TaAlK₄Cl₁₂ [R3̄m], +2.4% biaxial strain in the (10-10) plane by rev-vdW-DF2 -> calculated minimum direct energy gap 1.328 eV
TaBiSr₂O₆ [R3̄] by vdW-DF-cx -> calculated minimum direct energy gap 2.416 eV
zirconium(IV) sulfide (ZrS₂), 2D sheet, +3% biaxial strain in its plane by PBEsol -> calculated minimum direct energy gap 1.032 eV
Ga2ScAlN4 [R3m] by PBEsol -> calculated minimum direct energy gap 1.950 eV